Computed values

compound; case; functional; remark; result
the aqueous equilibrium [Cu(H2O)4]⁺ + CHO2⁻ ⇌ [Cu(CHO2)(H2O)2] + 2 H2O; ligand, in any protonation state: formate; ωB97M-V/SMD//B3LYP-D4 with no outer waters; "this method missed its lab check; the method's mean absolute error on like measurements is 8.1 log units"; "log10 of the stability constant at 25 °C 6.0; standard molar Gibbs energy of reaction at 25 °C -34.0 kJ mol⁻¹"
complex formation step C2H7NO + [Au(H2O)4]³⁺ ⇌ [Au(C2H8NO)(OH)(H2O)2]³⁺ + H2O in aqueous medium; ligand, in any protonation state: ethanolamine; PBE0-D3(BJ)/SMD//B3LYP-D4 with no outer waters; "the same calculation in ωB97M-V/SMD missed its lab check; the method's mean absolute error on like measurements is 8.8 log units; a structure keeps a stray imaginary mode"; log10 of the stability constant at 25 °C 30.6
substitution of NH2OH for H2O in aqueous [Pt(H2O)4]²⁺ to form [Pt(NH2OH)(H2O)3]²⁺; ligand, in any protonation state: hydroxylamine; ωB97M-V/SMD//B3LYP-D4 with 12 explicit outer waters plus a DLPNO-CCSD(T) correction found without them; "the same calculation in ωB97M-V/SMD missed its lab check; the method's mean absolute error on like measurements is 2.3 log units"; log10 of the stability constant at 25 °C 12.7
reaction of [Cu(H2O)6]²⁺ with C6H5O⁻ in water to give [Cu(C6H5O)(H2O)5]⁺ and H2O; ligand, in any protonation state: phenolate; LC-ωPBE-D3(BJ)/SMD//B3LYP-D4 with no outer waters; "the same calculation in ωB97M-V/SMD missed its lab check; the method's mean absolute error on like measurements is 8.8 log units"; log10 of the stability constant at 25 °C 12.5
substitution of C3H4N2 for H2O in aqueous [Ni(H2O)6]²⁺ to form [Ni(C3H4N2)(H2O)5]²⁺; ligand, in any protonation state: pyrazole; ωB97M-V/SMD//B3LYP-D4 with 12 explicit outer waters; "this method missed its lab check; the method's mean absolute error on like measurements is 1.8 log units"; "log10 of the stability constant at 25 °C 5.8; standard molar Gibbs energy of reaction at 25 °C -32.9 kJ mol⁻¹"
complex formation step C2H3N3 + [In(C2H3N3)(H2O)5]³⁺ ⇌ [In(C2H3N3)2(H2O)4]³⁺ + H2O in aqueous medium; ligand, in any protonation state: 1,2,4-triazole; r2SCAN-D4/SMD//B3LYP-D4 with no outer waters; "the same calculation in ωB97M-V/SMD missed its lab check; the method's mean absolute error on like measurements is 8.8 log units"; log10 of the stability constant at 25 °C 0.9
the aqueous equilibrium [Au(H2O)2]⁺ + C3H2O4²⁻ ⇌ [Au(C3H3O4)(OH)]⁻ + H2O; ligand, in any protonation state: malonate; LC-ωPBE-D3(BJ)/SMD//B3LYP-D4 with no outer waters; "the same calculation in ωB97M-V/SMD missed its lab check; the method's mean absolute error on like measurements is 8.8 log units"; log10 of the stability constant at 25 °C 13.5
the aqueous equilibrium [CrCl5(H2O)]²⁻ + Cl⁻ ⇌ [CrCl6]³⁻ + H2O; -; LC-ωPBE-D3(BJ)/SMD//B3LYP-D4 with no outer waters; "the same calculation in ωB97M-V/SMD missed its lab check; the method's mean absolute error on like measurements is 8.8 log units"; log10 of the stability constant at 25 °C -4.4